Calculated properties

DFT (PBEsol) gives SnS-structured monolayer SnSe (under +1% biaxial strain, relaxed from a polar initial structure) (remark: not checked against measurements) a 2D stress along the armchair axis (positive if tensile) of 0.56 N/m and a 2D stress along the zigzag axis (positive if tensile) of 0.72 N/m.
rev-vdW-DF2 gives trisilylamine adsorbed on bare W(110) (coverage 0.88 per nm², reacted: split into Si3NH8 (on W) and H (on W), 1 Si-H bond opened) (remark: the same calculation in r2SCAN+rVV10 missed its lab check; other products may be lower) a reactive adsorption energy from the gas (negative if exothermic) of -6.43 eV.